Simulation summary

crystal, theory, internal C-H bond length of the adsorbate [Å], longest intra-adsorbate C-C bond length [Å], internal Co-O bond length of the adsorbate [Å], internal C-O bond length of the adsorbate [Å]
Co(CH2CHCH2)(CO) adsorbed on Al/Co-terminated CoAl(110), rev-vdW-DF2, 1.18, 1.48, 1.97, 1.26